DFT results

[vdW-DF-C09] Sr2SeBr2 [R-3m], freestanding sheet, 2 layers: cleavage energy E_cl = 0.24 J/m²
[DFT-r2SCAN] YZrPSe [R3m]: mean atomic volume = 21.5 Å³ per atom
[MACE-MPA-0 (machine-learned potential)] Ga2AlAs3 [R3], silicon on the aluminum site (Si_Al) (site 1 of 2), 1 in 8: substitution energy = 0.94 eV
[DFT-HSE06] Rb2PdF3Cl [Amm2], (110) surface, 7.1 Å film: calculated direct gap E_g,dir = 4.017 eV
[DFT-r2SCAN] EuPtGe [P213], (001) surface, 9.7 Å film: surface energy per unit area = 1.18 J/m²
[DFT-HSE06] MnCr2SnO6 [R3]: calculated largest energy gap near the Fermi level = 3.255 eV, calculated E_LUMO − E_HOMO = 3.255 eV, maximum site-projected spin moment = 4.550 μB
[DFT-PBEsol] HfTiN [C2/m] (remark: without LO-TO splitting): top zone-centre optical mode = 595 cm^-1
[optB88-vdW] AsSe2 [C2/m]: reciprocal of the direction-averaged inverse hole effective mass = 0.263 m_e
[SCAN+rVV10] L12 Ni3Sn [Pm-3m]: density of electronic states g(E) within roughly 0.4 eV on either side of the Fermi level = 0.774 states/eV per atom
[r2SCAN+D4] SrSiAs2O8 [C2/m], (100) surface, 7.9 Å film: surface energy per unit area = 2.20 J/m²
[DFT-r2SCAN] ScAl2B3N6 [Cm], O substituting for N (site 3 of 6), 8.33% O: net spin magnetization integrated over the cell = 1 μB, maximum site-projected spin moment = 0.230 μB
[DFT-r2SCAN] Ca3MgTi4O12 [Pm]: reciprocal of the direction-averaged inverse hole effective mass = 1.686 m_e